Computed values

crystal  system  functional  remark  result
reaction Ti(CH3)* → Ti* + CH3* on Al-terminated γ-TiAl(110)  -  harmonic transition-state theory on RPBE//rev-vdW-DF2  may include the slab's own magnetism  log10 of the forward rate constant in s⁻¹ (200 °C) 4.4; log10 of the forward rate constant in s⁻¹ (300 °C) 6.0; log10 of the forward rate constant in s⁻¹ (400 °C) 7.2
amorphous In-Ga oxide (In:Ga = 1:5)  In atom (with a share of the trapped electrons; neighbours O at 2.13, 2.14, 2.15, 2.24 and 2.49 Å; nearest metal Ga at 2.92 Å; 2.0 Å from the defect) at an O vacancy (charge 0; the missing O was bonded to 2 In and 2 Ga; nearest metals In at 2.0 Å, In at 2.0 Å, Ga at 2.1 Å, Ga at 2.5 Å and Ga at 3.1 Å)  HSE06 on r2SCAN geometries  such values missed their lab check, which had only other elements; a learned potential made the glass  quadrupole coupling C_Q of ¹¹⁵In 239 MHz; field-gradient asymmetry η 0.30
layered hexagonal (held flat) Al0.67Sc0.33N with Y on 4.17% of the cation sites  stress-free, one quasi-random Al30Sc16Y2N48 cell  DFT-PBEsol  not checked against measurements  lattice constant a 3.460 Å; lattice constant c 4.320 Å
amorphous Al2O3 with 7.2 OH per nm²  O atom (bonded to C) of intact adsorbed RuCpEt(CO)2, coverage 0.90 per nm²  r2SCAN on r2SCAN+rVV10 geometries  one small patch, and a learned potential made the glass; the surface is metastable, as it has a lower form  Bader charge of O (ground state) -1.15 e; Bader charge of O (with the core hole, counting its charge) -0.67 e; adsorbate's gain of Bader electrons with the core hole (which overstates the charge transfer) 0.07
Ga on the Al site at the 180° domain boundary on the (10-10) plane in wurtzite AlN  IDB* zigzag wall, q = 0, 185 Å² of wall per defect  r2SCAN on r2SCAN+rVV10 geometries  not checked against measurements  binding energy to the wall (positive if they attract) 0.001 eV; size of its energy difference between the two domains 0.000 eV
gaseous SiHF2I  name: difluoroiodosilane  ωB97X-D3(BJ)  -  Hirshfeld charge on the Si atom 0.46 e; Hirshfeld charge on the H atom -0.05 e; Hirshfeld charge on each F atom -0.19 e; Hirshfeld charge on the I atom -0.04 e
free-standing wurtzite (P6_3mc) GaN(10-10) slab with 6 cation layers  2×1 in-plane cell, uptake of 1 H2O per face per 33 Å²  r2SCAN+rVV10  not checked against measurements  mean bond length of O bound to 3 cations (at the surface) 1.92 Å; mean Bader charge of O bound to 3 cations (at the surface) -1.32 e
amorphous indium-zinc oxide (2:1 In:Zn)  In atom (bonded to 5 O; to 6 O without the defect; 3.96 Å from the defect) at interstitial H (charge -1; as a hydroxyl; nearest metals Zn at 2.5 Å, Zn at 2.6 Å, In at 2.6 Å, In at 2.6 Å and In at 2.8 Å)  DFT-r2SCAN  not checked against measurements; a learned potential made the glass; it may ionize in a larger cell; metals trap two of the electrons, and in HSE06 such forms are almost never as stable as charge +1; includes a lasting rearrangement of the glass; without the cell's charged background, about 0.2 eV higher per unit of positive charge; with the core hole its sign may differ  initial-state In 1s binding-energy shift (relative to its element's mean in the defect-free film) 0.65 eV; initial-state In 1s binding-energy shift (relative to the same atom without the defect) 0.47 eV